First-principles data

Q: What does SG4 give for a substitutional indium impurity at the gold site in A15 Nb$_3$Au (1 in 8)?
A: The density of states within about 0.4 eV of the Fermi level is 1.148 states/eV per atom.

Task: estimate the HSE06 result for orthorhombic SmRh$_2$Si$_2$ (space group Fmmm) (remark: doubtful).
Answer: density of states within about 0.4 eV of the Fermi level 0.319 states/eV per atom and spin polarisation near the Fermi level 1.15 %